{"compound": "wurtzite-type AlN with antimony substituted on 16.7% of the cation sites", "system": "zero stress, one Al40Sb8N48 SQS supercell, coherent switching path through the planar layered-hexagonal structure", "method": "r2SCAN+rVV10", "remark": "not checked against measurements", "energy offset of the reversed-polarization state from the starting state, without dopant migration [meV per formula unit]": -6.9}